Calculated properties

formula  space group  case  method  remark  ω_max(Γ) [cm-1]
In3AuBa2  No. 8  +3% biaxial strain parallel to (001), zero out-of-plane strain  GGA-PBEsol  without LO-TO splitting  123
PdTeSe  P21/c  +1.6% uniaxial strain along [010], other dimensions held  rVV10  without LO-TO splitting  186